Compound & Space group & System & Functional & Remark & Result \\
\hline
gas-phase dissociation HNMe2 → NMe2 + H & - & parent molecule: dimethylamine & ωB97M-V//ωB97X-D3(BJ) & not checked against measurements & ΔE_diss(0 K) 3.92 eV \\
a-In–Ga–Zn–O with cation ratio In:Ga:Zn = 1:3:6 & - & 7 In atoms, melt-quench model no. 2, without defects & r²SCAN with semicore states & such values missed their lab check, which had only other elements; a learned potential made the glass & absolute indium-115 quadrupolar coupling C_Q averaged over all indium atoms 209 MHz; mean indium-115 quadrupolar coupling magnitude C_Q for the 3 atoms with 5 oxygen nearest neighbours 219 MHz; mean indium-115 quadrupolar coupling magnitude C_Q for the 4 atoms with 6 oxygen nearest neighbours 202 MHz \\
amorphous InGaZnO4 (a-InGaZnO4) & - & O atom (bonded to 2 In and 1 Ga; 3.49 Å from the defect) at an O vacancy holding one H (charge -1; as H on metal; the missing O was bonded to 3 In and 1 Ga; nearest metals In at 1.6 Å, In at 1.8 Å, In at 2.2 Å, Zn at 3.5 Å and Ga at 3.6 Å) & LAK on r²SCAN geometries & such values missed their lab check; a learned potential made the glass; metals trap two of the electrons, and in HSE06 such forms are almost never as stable as charge +1 & ¹⁷O quadrupole coupling constant (C_Q) 4.74 MHz \\
Al7BN8 & Cm & Si on Al's site, an ordered alloy, on the 4b site with 4 N neighbours at a mean 1.88 Å, with the pure elements as reservoirs & HSE06 & a lower state may be missing; not checked against measurements & defect formation enthalpy with the Fermi energy at midgap 0.02 eV; ground-state defect charge for EF − EV = Eg/2 1 e; formation energy E_f of the defect with charge +1 for a Fermi level at the top of the valence band -2.51 eV \\
β-Si3N4(0001) surface terminated with 6.0 NH2 and 6.0 NH per nm² & - & band of the antisymmetric Si-N stretch of N bonded to Hf and two Si (one mode per cell) at the reacting site after the step N-HfCl3* + NH3 → N-HfCl2(NH2)* + HCl (earlier: HfCl4 binds at N-H and loses Cl as HCl), 1.5 nm² per periodic cell & PBEsol & not checked against measurements; the product may have lower forms; rough, from few k-points & IR band intensity per simulation cell (sum over both field directions parallel to the surface) 590 km/mol \\
splitting of CH3OH* into CH3* + OH* on the mixed nitrogen/titanium-terminated TiN(100) surface & - & - & rev-vdW-DF2 & not checked against measurements & ΔEr (each adsorbed species calculated separately) -0.74 eV \\
an isolated pair of neutral B and Mn atoms & - & lowest electronic state found, relative to the separate atoms & scalar-relativistic PBE0 & not checked against measurements & pair potential V(r) at r = 0.35 Å 749.8 eV; pair potential V(r) at r = 0.4 Å 536.2 eV; pair potential V(r) at r = 0.45 Å 395.1 eV; pair potential V(r) at r = 0.5 Å 295.2 eV; pair potential V(r) at r = 0.6 Å 164.2 eV; pair potential V(r) at r = 0.7 Å 90.95 eV \\
tetragonal (P42/nmc) Hf0.5Zr0.5O2 with Gd on 6.25% of the cation sites and F on 3.12% of the anion sites & - & stress-free, one quasi-random Hf15Zr15Gd2O62F2 cell & LDA & the same calculation in r2SCAN+rVV10 missed its lab check & εr^S (static, mean) 41.6; smallest principal value of εr^S (static) 21.2; intermediate principal value of the clamped static dielectric tensor 49.6; highest principal static relative permittivity at constant strain 53.8 \\
interstitial O at the coincidence interface of Al-terminated θ-CuAl2(001) with O-terminated α-quartz SiO2(0001) & - & one solute atom per 1.08 nm², matched at 3:5 surface cells, rotated by 15°, SiO2 strained by 3.5% and -0.4% & r2SCAN & not checked against measurements; an idealized interface, with no sites tried inside the SiO2; the partner has distorted; the conductor would break within itself first; the fracture surfaces are metastable; the bare oxygen-rich face may have a lower form & bulk-to-free-surface segregation energy of an interstitial solute, bulk CuAl2 to CuAl2 fracture surface (negative ⇒ segregation favoured) -0.63 eV \\
Cl elimination from cyclo[CH(SiCl2)CHCHCHCH]* to give cyclo[CH(SiCl)CHCHCHCH]* + Cl* on the Si-terminated (011) face of IrSi (b < a < c) & - & - & r²SCAN+rVV10//rev-vdW-DF2 & the same calculation in rev-vdW-DF2 missed its lab check & activation energy from the adsorbed reactant 0.42 eV \\
hydroxylated α-Al2O3(0001) surface with 15.3 bridging OH groups per nm² & - & gain peak (mostly the C-H stretch of CH3 bonded to O) in the infrared difference spectrum (after less before, reacting groups only, field normal to the surface, 20 cm-1 line width) of the step O-H* + Hf(MeCp)2Me(OMe) → O-Hf(MeCp)2(OMe)* + CH4, 1.4 nm² per periodic cell & r²SCAN+rVV10 & such values missed their lab check in r2SCAN+rVV10; the product may have lower forms & harmonic normal-mode frequency 3002 cm-1 \\
bare NiSi(010), in the setting Pnma, whose b is the shortest axis & - & surface Ni atom (bonded to H and 5 Si, and to Si of the adsorbate; 0.2 Å above the adsorbate-free surface's top heavy atom) beside reacted SiH4 (split into SiH3 (on Ni and Si) and H (on Si)), coverage 0.89 per nm² & r²SCAN+rVV10 & the thin slab distorts; the surface is metastable, as it has a lower form; other products may be lower & r(Ni-H) 1.60 Å; shortest Ni–Si bond 2.32 Å; largest bond length d(Ni–Si) 2.65 Å; substrate–adsorbate bond distance d(Ni–Si) 2.31 Å \\
gaseous TaF2 & - & name: tantalum difluoride & binary-encounter-Bethe (BEB) theory on Hartree-Fock orbitals with an ωB97M-V threshold & not checked against measurements; Hartree-Fock's electronic state may differ from DFT's; a ground state's spin is unsure & total ionization cross section at an incident electron energy of 70 eV 6.44 Å²; total ionization cross section at an incident electron energy of 100 eV 6.52 Å²; total ionization cross section at an incident electron energy of 200 eV 5.59 Å²; total ionization cross section at an incident electron energy of 500 eV 3.53 Å²; total ionization cross section at an incident electron energy of 1000 eV 2.21 Å² \\
gas-phase dissociative ionization e⁻ + Rh(allyl)(CO)2 → Rh(CO)2⁺ + allyl + 2 e⁻ & - & - & B2GP-PLYP-D3(BJ)//ωB97X-D3(BJ) & not checked against measurements; a ground state's spin is unsure & thermochemical onset at 0 K 11.48 eV \\
the gas-phase dissociation IrClBr3 → IrBr3 + Cl & - & - & r²SCAN-D4//ωB97X-D3(BJ) & not checked against measurements; a ground state's spin is unsure & ΔE_diss(0 K) 2.47 eV \\
B interstitial inside the layer of free-standing monolayer 2H-WS2 & - & - & HSE06 & the same atoms are lower as another defect; not checked against measurements & binding energy of the free neutral atom to the sheet (positive if bound) 1.93 eV \\
CHCHCH adsorbate on Mo(110) & - & - & rev-vdW-DF2 & this method missed its lab check & energy of formation from CH4(g) and H2(g) 1.71 eV \\
BCl(a) + H(a) → HCl(a) + B(a) on Ru(0001) & - & - & harmonic transition-state theory on RPBE//rev-vdW-DF2 & only an estimate, as no saddle converged & log10(kf/s⁻¹) at 200 °C, per site at unit coverages -6.6; log10(kf/s⁻¹) at 300 °C, per site at unit coverages -3.1; log10(kf/s⁻¹) at 400 °C, per site at unit coverages -0.5; log₁₀(k_−1/s⁻¹), reverse step, per site with θ = 1 for each reacting adsorbate, T = 300 °C 11.7 \\
the reaction AlH(Cp)* → Al(Cp)* + H* on Al-terminated Al3Ta(110) & - & - & optB88-vdW//rev-vdW-DF2 & the same calculation in rev-vdW-DF2 missed its lab check; the saddle is mainly another motion than the bond's breaking; the top lies below the separated reactants or products & activation energy from the adsorbed reactant 0.48 eV \\
gas-phase reaction AlMe2(SiH3) → AlMe2 + SiH3 & - & - & a collision-limit estimate on ωB97M-V//PBE0-D3(BJ) & not checked against measurements & log10 of the upper-bound first-order rate constant (s⁻¹) in the high-pressure limit at 200 °C -16.3; log10 of the upper-bound first-order rate constant (s⁻¹) in the high-pressure limit at 300 °C -10.5; log10 of the upper-bound first-order rate constant (s⁻¹) in the high-pressure limit at 400 °C -6.5 \\
gaseous NbF2 & - & name: niobium difluoride & binary-encounter-Bethe (BEB) theory on Hartree-Fock orbitals with an ωB97M-V threshold & not checked against measurements; Hartree-Fock's electronic state may differ from DFT's & total ionization cross section at an incident electron energy of 10 eV 0.256 Å²; total ionization cross section at an incident electron energy of 12 eV 0.623 Å²; total ionization cross section at an incident electron energy of 15 eV 1.18 Å²; total ionization cross section at an incident electron energy of 20 eV 2.21 Å²; total ionization cross section at an incident electron energy of 30 eV 4.00 Å²; total ionization cross section at an incident electron energy of 50 eV 5.57 Å² \\
single-layer NbOI2 sheet with the NbOI2-type lattice & - & in a form with no polar shift, on the polar form's lattice & PBEsol & not checked against measurements & relative energy (polar phase set to zero) 0.37 meV per 8-atom cell \\
pristine cobalt (0001) substrate & - & Cl atom (bonded to 3 Co of the surface) of reacted ClF3 (split into Cl (on Co) and 3 × F (on Co)), adsorbed at an areal density of 1.19/nm² & PBEsol ΔSCF on r²SCAN+rVV10 geometries & not checked against measurements; other products may be lower & chlorine 2p3/2 core-electron binding energy shift (ΔCEBE) from Cl bonded to 3 F in gaseous ClF3, after addition of the work function of the surface without adsorbate -8.84 eV \\
Al at the coincidence boundary between Mo (110) and 3C-SiC (111) terminated by Si & - & solute coverage 1 atom per 0.84 nm², 6:5 coincidence cell, 19.5° rotation, SiC strained 2.3% and 0.2% & RPBE & the same calculation in r2SCAN missed its lab check; an idealized interface, with no sites tried inside the SiC & Rice-Wang change in cleavage work per impurity atom (negative when embrittling), impurity left on the Mo side of the cleaved interface -1.00 eV \\
the gas-phase protolysis BCl3 + HN(CH3)2 → BCl2N(CH3)2 + HCl & - & - & transition-state theory with Eckart tunneling on ωB97M-V//ωB97X-D3(BJ) & this method missed its lab check on rates; overstated, as the saddle lies below the reactants & log10 of the reaction efficiency k/k_coll at 100 °C in the high-pressure limit -4.3; log10 of the reaction efficiency k/k_coll at 200 °C in the high-pressure limit -4.5; log10 of the reaction efficiency k/k_coll at 300 °C in the high-pressure limit -4.6; log10 of the reaction efficiency k/k_coll at 400 °C in the high-pressure limit -4.7 \\
WAlB MAB phase & - & r2SCAN-relaxed structure, c < a < b & PBEsol + Boltzmann transport with a constant mean free path & the same calculation in r2SCAN missed its lab check; so anisotropic that a polycrystal's value can lie far from the mean & Hall carrier density at 295 K from the absolute value of the average Hall coefficient 0.732 ×10²² cm⁻³; μH/λ at 295 K (mean free path λ in nm) 3.86 cm2/V·s \\
beta-Ga2O3 & - & point defect Mg_Ga, Wyckoff 4i, first shell of 6 O, mean neighbour distance 2.00 Å, at the chemical-potential limit most favourable to the defect (Mg: -5.22 eV, Ga: -3.57 eV, zero = pure element) & r²SCAN with HSE06 band edges + a polaron self-interaction correction & not checked against measurements & formation energy E_f of the defect with charge 0 for a Fermi level at the top of the valence band 1.93 eV \\
indium zinc oxide (amorphous, 2 In per 1 Zn) & - & In atom (bonded to 5 O; 2.68 Å from the defect) at an O vacancy holding two H (charge +2; as one H on metal and a hydroxyl; the missing O was bonded to 4 In; nearest metals In at 2.1 Å, In at 2.2 Å, In at 2.7 Å, In at 3.1 Å and In at 3.5 Å) & LAK on r²SCAN geometries & such values missed their lab check, which had only other elements; a learned potential made the glass & ¹¹⁵In NMR quadrupolar coupling parameter C_Q 248 MHz \\
gaseous VCl3(NHMe) & - & name: trichloro(methylamido)vanadium & PBE0-D3(BJ)//ωB97X-D3(BJ) & not checked against measurements; the double hybrid and the other functionals disagree & IE_v 8.79 eV \\
4H-SiC & P63mc & Ca on Si's site, in its lowest form at each charge & r2SCAN & the spin is unsure; not checked against measurements & acceptor level (0/-1) above Ev 0.85 eV; shift per unit pressure of the (0/-1) defect level measured from the valence band edge, ET − EV 3 meV/GPa; ∂(E_CBM − ε(0/-1))/∂P -1 meV/GPa \\
a-In–Ga–Zn–O with cation ratio In:Ga:Zn = 2:1:2 & - & O atom (of those within 4 Å) whose 1s level changes most at an O vacancy holding two H (charge 0) & HSE06 ΔSCF on r²SCAN geometries & not checked against measurements; a learned potential made the glass; some sites include a lasting rearrangement of the glass & O 1s XPS binding-energy shift from the element's mean in the defect-free film (4-site average) 0.00 eV; lowest of 4 site-resolved oxygen 1s binding-energy shifts, with the oxygen mean in the defect-free film taken as zero -0.79 eV; highest O 1s core-level shift among 4 sites, relative to the mean O 1s binding energy of the defect-free film 0.75 eV; dispersion (1 s.d.) of oxygen 1s core-level shifts among 4 sites 0.64 eV \\
silicon (100)-(2×1) with a single fluorine on each dimer atom & - & etch step (*Ge)2(*SiF)SiF + HF(g) → (*Ge)2SiF2 + *SiHF (HF breaking the Si-Si dimer bond; Ge in place of two of the site's Si neighbours), 1.18 nm² slab cell & HSE06-D3(BJ)//r²SCAN+rVV10 & not checked against measurements & E_ads before reaction (negative = bound) -0.22 eV; reaction energy referenced to the separated reactants -1.42 eV \\